First-principles data

electron-attachment-induced cleavage of vapor-phase GeHFCl into neutral GeFCl and the atomic hydrogen anion by PBE0-D3(BJ)//ωB97X-D3(BJ) (remark: not checked against measurements) → thermochemical threshold energy at 0 K 0.59 eV
gas-phase reaction ZrF4(NH2Me) → ZrF4 + MeNH2 by a collision-limit estimate on ωB97M(2)//PBE0-D3(BJ) (remark: not checked against measurements) → log10 of an upper bound on the high-pressure rate constant in s⁻¹ (200 °C) 5.8, log10 of an upper bound on the high-pressure rate constant in s⁻¹ (300 °C) 7.9, log10 of an upper bound on the high-pressure rate constant in s⁻¹ (400 °C) 9.3
cubic BP, Cr at the B position, q = +1, 2 unpaired spins, without phonon-carrier scattering by HSE06 (partly with r²SCAN force constants) + T-matrix and Boltzmann transport (remark: the same calculation in r2SCAN missed its lab check on dopants that give free carriers; leaves out scattering by the defect's spin or reorientation; from a small supercell, whose images affect the defect strongly) → lattice thermal conductivity at 300 K (1e17 defects/cm³) 530 W/(m K), lattice thermal conductivity at 300 K (1e18 defects/cm³) 492 W/(m K), lattice thermal conductivity at 300 K (1e19 defects/cm³) 353 W/(m K), lattice thermal conductivity at 300 K (1e20 defects/cm³) 156 W/(m K), lattice thermal conductivity at 300 K (1e21 defects/cm³) 51.7 W/(m K)
SiHCl3 adsorbate on a clean TiO2(101) substrate (anatase phase), coverage 0.86 × 10¹⁴ cm⁻², molecular state by r²SCAN+rVV10 (remark: at best metastable, as a reacted form is lower in r2SCAN+rVV10) → shortest bond from adsorbate Cl to surface Ti 2.97 Å, largest change in Si-Cl bond length on adsorption 0.024 Å, largest change in Si-H bond length on adsorption -0.006 Å
amorphous HfO2 with F (rearranged, 3.3 HF adsorbed per nm²), surface unit cell of 1.20 nm² by rev-vdW-DF2//r²SCAN+rVV10 (remark: a rebuilt layer, which a real surface needn't reach; one patch of a glass that a learned potential made) → shift of the vacuum level from the unmodified surface (against the potential deep in the slab) -0.44 eV
am-InGaZnO4, Zn atom (bonded to 5 O; 3.39 Å from the defect) at an O vacancy (charge +2; the missing O was bonded to 2 Ga and 1 Zn; nearest metals Ga at 2.3 Å, Zn at 2.6 Å, Ga at 3.0 Å, Ga at 3.4 Å and Zn at 3.4 Å) by LAK on r²SCAN geometries (remark: such values missed their lab check; a learned potential made the glass) → quadrupole coupling C_Q of ⁶⁷Zn -17.4 MHz
amorphous In-Ga-O with In:Ga = 1:1, Ga atom (bonded to 6 O; 3.69 Å from the defect) at an O vacancy holding one H (charge +1; as H on metal; the missing O was bonded to 4 In; nearest metals In at 2.2 Å, In at 2.3 Å, In at 2.4 Å, In at 2.5 Å and In at 3.7 Å) by LAK on r²SCAN geometries (remark: such values missed their lab check; a learned potential made the glass) → quadrupole coupling C_Q of ⁷¹Ga 26.4 MHz
quartz (SiO2) (space group #154), interstitial C atom, M_tot = 1 μ_B at q = -1, M_tot = 0 μ_B at q = -2 by DD-r²SCAN + one-dimensional multiphonon theory with HSE06 coupling (remark: the repulsion is overstated; depends on where the coupling is taken; such values missed their lab check badly, and real capture can be far faster) → direct multiphonon capture cross-section at 300 K (electron capture at charge -1) 1.3e-20 cm²
In(CH2)(CH3)2 + CH4 abstraction channel of the gas-phase In(CH3)3 + CH3 reaction by r²SCAN-D4//ωB97X-D3(BJ) (remark: the same calculation in ωB97M-V missed its lab check on activation energies) → activation enthalpy at 298 K (from separated reactants, doublet path) 35.0 kJ/mol
monoclinic (P21/c) Hf0.5Zr0.5O2 with Si on 6.25% of the cation sites and uncompensated vacancies on 1.56% of the O sites, stress-free, one quasi-random Hf15Zr15Si2O63 cell by HSE06 (remark: not checked against measurements) → calculated band gap (counting any defect levels) 3.68 eV
Ti-substituted Pca2₁ HfO2, 6.25% of cation sites, film orientation (001), biaxial strain -1%, one Hf30Ti2O64 SQS, switching path: uniform, via Pbcm, oxygen through the cation planes by r²SCAN+rVV10 (remark: not checked against measurements) → switching barrier 148.5 meV per formula unit, energy of the reversed state relative to the start, with the dopants left in place 0.1 meV per formula unit, spontaneous polarization (half the charge switched along c) 67.4 μC/cm²
cristobalite-like GeSe2 (space group I-42d), As on Se's site by DD-RSH-CAM (remark: this method missed its lab check on levels) → zero phonon line (hole capture at charge -1) 1.58 eV, relaxation energy (hole capture at charge -1) 0.28 eV, mean phonon energy (hole capture at charge -1) 30 meV, lower bound on the Huang Rhys factor (hole capture at charge -1) 9.1, classical barrier to nonradiative capture (hole capture at charge -1) 1.54 eV, emission peak if radiative (hole capture at charge -1) 1.30 eV